DFT results

orthorhombic B1 Ga2 Ni8 (No. 71) / r²SCAN / formation energy -0.19 eV per atom
rhombohedral Ag1 Cd2 I1 O6 (No. 146) / r²SCAN / formation energy -0.73 eV per atom
tetragonal Cu1 Fe1 Zn6 (No. 123) / r²SCAN / formation energy -0.03 eV per atom
monoclinic C7H7ClCuN (No. 14) / r2SCAN+rVV10 / formation energy -0.09 eV per atom
monoclinic Al2 Bi1 Ga1 O6 (No. 15) / r²SCAN / formation energy -2.41 eV per atom
hexagonal ammonium chloride (NH4Cl) (No. 186) / r2SCAN+rVV10 / formation energy -0.67 eV per atom; vs measured: NH4Cl (solid, Pm-3m): formation enthalpy = -314.4 kJ/mol (298 K)
orthorhombic Ag2 Ca1 S4 Te1 (No. 74) / r²SCAN / formation energy -0.58 eV per atom
orthorhombic Cs1 F6 Fe1 Mo1 (No. 74) / r2SCAN+U / formation energy -2.81 eV per atom
monoclinic H3 La1 Pd2 (No. 9) / r²SCAN / formation energy -0.53 eV per atom
NbNi6Sb (Pmm2) / r²SCAN / formation energy -0.15 eV per atom
hexagonal Sc1 Si1 Zr1 (No. 189) / r²SCAN / formation energy -0.71 eV per atom
hexagonal N2 Nb1 Sc1 (No. 194) / r²SCAN / formation energy -1.87 eV per atom